Compound, Symmetry, Case, Theory, Remark, Result
CuNi3S4, P-43m, -, PET-OMat-S (machine-learned potential), -, lowest optical-branch frequency at the BZ center (negative for an imaginary mode) 100.4 cm^-1
La4AsTe7, P-4m2, -, DFT (r2SCAN), -, lowest optical-branch frequency at the BZ center (negative for an imaginary mode) 32.56 cm^-1
CClN, Pmmn, at 1.5 GPa, rVV10, -, lowest optical-branch frequency at the BZ center (negative for an imaginary mode) 82.82 cm^-1
W6Ru7, R-3m, -, DFT (r2SCAN), -, lowest optical-branch frequency at the BZ center (negative for an imaginary mode) -87.25 cm^-1
InAsS4, I-4, -, DFT (PBEsol), -, "lowest optical-branch frequency at the BZ center (negative for an imaginary mode) 68.65 cm^-1; relative permittivity εr (electronic contribution, averaged over directions) 6.360; long-wavelength refractive index n∞ averaged over polarisation directions 2.522; double refraction (ne − no) 0.088"
Al4InGaN2, P-6m2, -, DFT (PBEsol), -, lowest optical-branch frequency at the BZ center (negative for an imaginary mode) 31.49 cm^-1
SrCaMgSi7, P-4m2, -, PET-OMat-S (machine-learned potential), -, lowest optical-branch frequency at the BZ center (negative for an imaginary mode) -51.61 cm^-1
Ca5Cd2, C2/c, -, MACE-MPA-0 (machine-learned potential), doubtful: it relaxed to a cell whose proportions differ from the given one's by over 8%, lowest optical-branch frequency at the BZ center (negative for an imaginary mode) 24.32 cm^-1
AuS2Cl, C222_1, -, DFT (LDA), doubtful: it relaxed to a cell whose proportions differ from the given one's by over 8%, lowest optical-branch frequency at the BZ center (negative for an imaginary mode) 44.45 cm^-1
MnFe6Co, Pmm2, -, MEAM (force field), -, lowest optical-branch frequency at the BZ center (negative for an imaginary mode) 72.84 cm^-1
GaBiSe2, R-3m, -, MACE-MPA-0 (machine-learned potential), -, lowest optical-branch frequency at the BZ center (negative for an imaginary mode) 46.20 cm^-1
SrS3, P-42_1m, -, MACE-MPA-0 (machine-learned potential), -, lowest optical-branch frequency at the BZ center (negative for an imaginary mode) 51.27 cm^-1
Y4SiGeS2, Cmmm, -, PET-OMat-S (machine-learned potential), -, lowest optical-branch frequency at the BZ center (negative for an imaginary mode) 99.90 cm^-1
Al2Ga2S5Se, C2, -, PET-OMat-S+D3(BJ) (machine-learned potential), -, lowest optical-branch frequency at the BZ center (negative for an imaginary mode) 80.81 cm^-1
Ca3Y2MoO9, P-3m1, -, PET-OMat-S (machine-learned potential), -, lowest optical-branch frequency at the BZ center (negative for an imaginary mode) -173.3 cm^-1
CH4N2O, P2_12_12, at 0.5 GPa, PET-MAD-S 1.6+D3(BJ) (machine-learned potential), -, lowest optical-branch frequency at the BZ center (negative for an imaginary mode) 72.23 cm^-1
Sc3Pt2Ga, Immm, -, SevenNet-0 (machine-learned potential), -, lowest optical-branch frequency at the BZ center (negative for an imaginary mode) 38.26 cm^-1
Ru3Cu2Co2, C2/m, -, MACE-MPA-0 (machine-learned potential), -, lowest optical-branch frequency at the BZ center (negative for an imaginary mode) 111.7 cm^-1
In2Ga4SeS5, Cm, -, SevenNet-l3i5+D3(BJ) (machine-learned potential), -, lowest optical-branch frequency at the BZ center (negative for an imaginary mode) 43.90 cm^-1
CsTlAg2Br4, I222, -, SOGGA, -, lowest optical-branch frequency at the BZ center (negative for an imaginary mode) 19.91 cm^-1
LaGa2, P6/mmm, -2% uniaxial strain along [1-100], DFT (PBEsol), -, lowest optical-branch frequency at the BZ center (negative for an imaginary mode) 56.67 cm^-1
Y2Zn2In, P4/mbm, -, DFT (PBEsol), -, lowest optical-branch frequency at the BZ center (negative for an imaginary mode) 65.65 cm^-1
Sn3Ge5Te8, Cm, -, PET-MAD-S 1.6 (machine-learned potential), -, lowest optical-branch frequency at the BZ center (negative for an imaginary mode) 25.57 cm^-1
Ba5SrLa2Cd8, I4/mmm, -, PET-MAD-S 1.6 (machine-learned potential), -, lowest optical-branch frequency at the BZ center (negative for an imaginary mode) 20.63 cm^-1